| Formula | Symmetry | Case | Theory | Result |
|---|---|---|---|---|
| VNi8 | I4/mmm | (110) surface, 10.4 Å film | PBEsol | magnetization M 0.21 Bohr magnetons per atom |
| triclinic Ag2F5 | P-1, no. 2 | Zn_{Ag} center (site 3 of 4), substitution level 1/8 | PBEsol | average distance from the impurity site to the 4 nearest atoms 1.970 Å; relative variation of the volume per atom -6.543 % |
| RbAg2Cl3 | - | film with its surfaces parallel to the (010) planes, ~8 Å thick, indexed on the ordered crystal's axes | HSE06 | valence band maximum below the vacuum level 6.51 eV |
| cubic Ce4S5O3 | P-43m, no. 215 | - | r2SCAN | hole effective mass mh* harmonically averaged over directions 0.979 m_0 |